## TiMo6Co (No. 12), neutral Mo monovacancy (next to 1 Co, 10 Mo and 3 Ti), vs. pure elements, 24 atoms/cell
PET-OMat-S (machine-learned potential) results
energy of formation: 3.10 eV

## Ba2PN3 (P-1), (001) surface, 18.8 Å film
HISS+SOC results
conduction band minimum below the vacuum level: 0.87 eV

## ordered Ge0.75Si0.25 (No. 26), (010) surface plane, 13.7 Å thick hydrogen-passivated film
DFT-r2SCAN results
conduction band minimum below the vacuum level: 3.54 eV

## Cu3AlIn2Se6 (No. 5)
HSE06+D3(BJ) results
ΔHf: -0.48 eV per atom